Simulation summary

At the HISS level, Cl on O's site in amorphous InGaZnO4 (at an O site originally bonded to Ga at 1.86 Å, Zn at 1.97 Å, In at 2.21 Å) (remark: a learned potential made the glass; not checked against measurements; one site in one model; includes a lasting rearrangement of the glass) shows a trap depth Ec − Et (+1/-1) of -0.59 eV.